Simulation summary

gaseous InMe(OAc), name: (acetato)(methyl)indium by binary-encounter-Bethe (BEB) theory on Hartree-Fock orbitals with an ωB97M-V threshold (remark: not checked against measurements) => total electron-impact ionization cross section at 8 eV 0.0616 Å², total electron-impact ionization cross section at 10 eV 0.373 Å², total electron-impact ionization cross section at 12 eV 0.760 Å², total electron-impact ionization cross section at 15 eV 1.70 Å², total electron-impact ionization cross section at 20 eV 4.29 Å², total electron-impact ionization cross section at 30 eV 8.37 Å²
gas-phase reaction AlMeCl2(C2H4) → AlMeCl2 + C2H4 by a collision-limit estimate on PBE0-D3(BJ) (remark: not checked against measurements) => log10 of an upper bound on the high-pressure rate constant in s⁻¹ (200 °C) 11.8, log10 of an upper bound on the high-pressure rate constant in s⁻¹ (300 °C) 12.7